DFT results

According to r2SCAN, Ir on Si's site in Pd2Si (P-62m) (the lowest of the inequivalent sites) has a partial charge on iridium from Bader analysis of -0.60 e, an Ir magnetic moment of 0 Bohr magnetons, a relaxation volume of 11.5 Å³, a shortest iridium-silicon distance of 2.46 Å and a shortest iridium-palladium distance of 2.56 Å.
According to r2SCAN, a primary knock-on aluminum atom in aluminium antimonide (F-43m) (primary knock-on atom with 4 bonds to Sb, given 18.8 eV of kinetic energy along [-1 -0.72 0.65], 11° from head-on with a bonded neighbor, aimed 0.5 Å wide of the Sb atom 2.6 Å ahead, one 144-atom simulation at 0 K) (remark: not checked against measurements; run without spin, though a magnetic state lies lower) has an E_stored (relaxed defect configuration) of 4.35 eV.
At the r2SCAN ΔSCF on r2SCAN+rVV10 geometries level, an O atom (in C5HF6O2; bonded to C, and to 3 Ta of the surface; one of 2 alike) of reacted hexafluoroacetylacetone (enol) (split into C5HF6O2 (on Ta) and H (on Ta)) on bare θ-TaN(0001), ending in Ta (at a coverage of 1.12/nm²) (remark: its lab check passed, but had no case like this; the surface is metastable, as it has a lower form; other products may be lower) shows an EB(O 1s) (EF = 0, calibrated to one experimental line) of 532.53 eV.
According to RPBE//rev-vdW-DF2, Ni(Me-amd)2 adsorbed on Al/Ni-terminated NiAl(110) precovered with 4.9 CN per nm² (1.64 nm² cell, Me-amd: N,N'-dimethylacetamidinate) (remark: the same calculation in rev-vdW-DF2 missed its lab check on clean surfaces) has a surface binding energy of the adsorbate, Eb (negative if bound) of -0.74 eV and a shift in adsorption energy vs. the clean surface (positive if weaker) of 0.24 eV.
According to HSE06, B on the Se site (B_Se) in MgZnSe2 (P-4m2) (atomically ordered alloy) has an emission bandwidth at room temperature for hole capture by a center of charge -1 of 0.42 eV.
According to optB88-vdW//rev-vdW-DF2, Ta(CH3)3Cl2* → Ta(CH3)2Cl2* + CH3* on Al/Al3Ta(110) (Al-terminated substrate, 17.2 added Al/nm²) (simulation cell of 1.4 nm² in the surface plane) (remark: the same calculation in rev-vdW-DF2 missed its lab check on clean surfaces' barriers; DFT didn't follow the whole path) has a reaction barrier measured from the adsorbed reactant of 0.68 eV and a transition-state energy relative to the gas-phase reactant of 0.07 eV.
According to r2SCAN+rVV10, Au single adatom on graphene, 3% biaxial stretch (remark: this method missed its lab check on metal adatoms) has an adsorption energy relative to the free atom (negative = bound) of -0.564 eV.
At the rev-vdW-DF2//r2SCAN+rVV10 level, the reaction O-H* + AlMe3 → O-AlMe2* + CH4 (first ligand exchange) on hydroxylated wurtzite ZnO(10-10) with 3.0 terminal OH, 3.0 bridging OH and 3.0 H2O per nm² (1.34 nm² slab cell) (remark: not checked against measurements) shows an energy of adsorption before reaction, with negative values for bound states of -1.28 eV, an energy of reaction between isolated reactants and isolated products of -2.85 eV, an energy of the adsorbed products relative to the separated reactants, before desorption of -3.03 eV and a desorption energy E_des (gaseous product) of 0.18 eV.
According to ωB97X-D3(BJ), the bimolecular oxidative-addition reaction between Ru(CO)3(g) and HF(g) producing RuHF(CO)3(g) has a Hirshfeld partial charge on Ru in the reaction product of 0.32 e.
At the r2SCAN ΔSCF level, a W atom (bonded to 2 O at 2.08 to 2.11 Å and 8 W at 2.74 to 3.40 Å; 2.4 Å from the defect's centre; in the electrode's outer plane that the polarization points towards) at an O vacancy (2.1 Å into the orthorhombic Hf0.5Zr0.5O2 from the electrode's outer plane that the polarization points towards) in a stack of orthorhombic Hf0.5Zr0.5O2 film between (001)-oriented tungsten electrodes, with 6.0 extra oxygen atoms per square nanometer (remark: atoms' shifts narrowly missed their lab check; one small model of the interface; the stack has a lower, rebuilt form) shows a W 4f7/2 core-electron binding energy (CEBE) from the Fermi level, with one-line calibration to experiment of 31.39 eV and an EB(W 4f) − mean EB(W 4f, defect-free electrode interior) of 0.41 eV.
At the r2SCAN on r2SCAN+rVV10 geometries level, a surface Si atom (bonded to H and 2 Si, and to Br of the adsorbate; 1.6 Å below the adsorbate-free surface's top heavy atom) beside reacted Br2 (split into 2 × Br (on Si)) on Si(100)-(2×1), with one OH and one H on each dimer, and every OH on the same side of the row (coverage 0.85 per nm²) (remark: the surface is metastable, as it has a lower form; other products may be lower) shows a Si Bader charge (ground state) of 1.11 e and a Bader charge on Si in the core-hole state, including the charge of the hole of -0.01 e.
At the r2SCAN+rVV10 level, one NO molecule in BPSG with an atomic ratio B:P:Si = 3:2:14 (modeled as Si28B6P4O75) (at one cell's bottleneck, in a ring of 7 Si, 1 B, 1 P and 9 O atoms, centred 2.21 Å from the nearest atom of the undisturbed glass, closest contact N to B 2.52 Å) (remark: the glass is a bond-switching model; the search can miss sites where the gas takes an electron or reacts) shows a hop length d over the migration barrier of 3.1 Å, a Δr_max of the glass atoms (initial to final state of the jump) of 0.4 Å, a diffusion barrier of that individual hop from its less stable site, with coarser settings of 0.01 eV and a ΔE‡ for that one hop from the deeper to the shallower site (coarser settings) of 0.67 eV.
At the LDA on r2SCAN+rVV10 geometries level, the short-circuited RhAl(001)/wz-Al0.67Sc0.33N(0001)/RhAl(001) heterostructure with each electrode terminated by its Rh plane (8 cation planes thick, ordered alloy with zigzag chains of the rarer cation, CsCl-type RhAl strained to fit the film, abrupt single-domain model, polarized from bottom to top, with one N moved from the film's outermost layer into the electrode at the bottom interface, one per 83 Å², neutral cell) (remark: not checked against measurements; the electrode is strained by up to 5.3%) shows an energy to transfer that N atom into the electrode of 3.25 eV.
At the ωB97X-D3(BJ) level, Rh(acac)(CO) + PH3 → RhH(acac)(PH2)(CO) (gas-phase oxidative addition) (acac: acetylacetonate) (remark: the bond is only partly broken in the product) shows a Hirshfeld partial charge on Rh in the reaction product of 0.25 e.
At the harmonic transition-state theory on optB88-vdW//rev-vdW-DF2 level, Ru(C2H5)Cp(CO)2_ads → Ru(CH3CH)Cp(CO)2_ads + H_ads on Ru(0001) precovered with 3.1 nm⁻² C2H5 (simulation cell of 1.59 nm² in the surface plane) (remark: the same calculation in rev-vdW-DF2 missed its lab check on clean surfaces' barriers; the barrier may be too high, as the path starts above the reactants' lowest state; any barrier to entering the layer is left out; may be too fast, as any rise to the separated fragments isn't counted) shows a log10 of the reactive sticking coefficient at 300 °C, neglecting site blocking by the layer of 0.0.
According to r2SCAN+rVV10, the reaction O-SiH2(NEt2)* + H2O2 → O-SiH2(OOH)* + HNEt2 (co-reactant's ligand exchange; following O-H* + SiH2(NEt2)2 → O-SiH2(NEt2)* + HNEt2; the grafted Si is bonded to one O of the surface) on α-cristobalite SiO2(101) with 4.9 single silanols per nm² (1.63 nm² cell) (remark: other bonds change too) has a post-reaction bond distance R(Si-O) of the newly formed bond of 1.68 Å and a post-reaction bond distance R(H-O) of the newly formed bond of 0.98 Å.